DFT-PBE predicts that thortveitite-type indium digermanate (C2/m) has a minimum distance from Ge to its nearest neighbors of 1.759 Å and a maximum distance from Ge to its first-shell neighbors of 1.794 Å.